First-principles data

MnFeO4B [Pnma] / r²SCAN+U and HSE06 / wavenumber of the highest-lying longitudinal polar phonon: 1401 cm-1